r²SCAN with spin-orbit coupling gives Pt₂SeBr₂ (I-4m2, tetragonal) a conduction-band-edge spin splitting calculated with r²SCAN of 147 meV, a VB-edge spin splitting Δv from r2SCAN of 22 meV and a valley splitting at the valence band maximum (r2SCAN) of 22 meV.

r²SCAN with spin-orbit coupling predicts that Li₂HgGeTe₄ (I-4, tetragonal) has a conduction-band-edge spin splitting calculated with r²SCAN of 7 meV, a Rashba coupling strength αR at the bottom of the conduction band in r2SCAN of 0.24 eV Å, a proportion of conduction band edge spin polarization along one axis, r2SCAN meta-GGA of 88 %, an overall uniaxial spin fraction at the conduction band minimum in r²SCAN of 50 % and a valley splitting at the valence band maximum (r2SCAN) of 0.000 meV.